Simulation summary

DFT (PBEsol) run on Ba2F5 (Ibam, no. 72) finished: Debye temperature from elastic wave velocities = 288.2 K
hybrid DFT (HSE06) run on Ca2PdH4 (I4/mmm, no. 139) finished: Debye temperature from elastic wave velocities = 401.6 K